Calculated properties

Calculations on Bi3AsSe3O4 (Amm2, #38) with PBEsol+D3(BJ) (remark: doubtful) yield a hole conductivity effective mass (directional harmonic mean) of 0.436 mₑ.

With vdW-DF3-opt1, we obtain for Zn2GaNO2 (Cmc21, #36) a hole conductivity effective mass (directional harmonic mean) of 0.445 mₑ.

Calculations on K2HgGeSe4 (I-42m, #121) with HISS (remark: doubtful) yield a hole conductivity effective mass (directional harmonic mean) of 1.078 mₑ.

With r2SCAN meta-GGA, we obtain for Al8C2S3O5 (P1, #1) a hole conductivity effective mass (directional harmonic mean) of 2.211 mₑ and an E_mix (ref. Al4CO4 and Al4CS4, both Cmc21) of 98.86 meV per atom.

With r2SCAN meta-GGA, we obtain for Ga2Al2Te5Se (P1) (remark: doubtful) a hole conductivity effective mass (directional harmonic mean) of 0.397 mₑ.

Calculations on NaCu3ZrTeSeS2 (Cm) with r2SCAN meta-GGA yield a hole conductivity effective mass (directional harmonic mean) of 0.685 mₑ, a shear modulus (VRH average) of 21.47 GPa, a Hill Young's modulus E_H of 54.88 GPa, a Voigt-Reuss-Hill Poisson ratio ν_VRH of 0.278, a polycrystalline longitudinal elastic wave velocity v_l of 3.841 km s⁻¹ and an aggregate shear-wave velocity V_S of 2.129 km s⁻¹.

Calculations on a 2D form of CoSb2O3Br2 (P-1, #2) (2-layer stack) with rVV10 (remark: not the ground state) yield a hole conductivity effective mass (directional harmonic mean) of 1.911 mₑ and a highest spin moment of any atom of 2.423 Bohr magnetons.

Calculations on Sr2CaBN3 (P4/mmm, #123) with r2SCAN meta-GGA (remark: doubtful) yield a hole conductivity effective mass (directional harmonic mean) of 0.671 mₑ.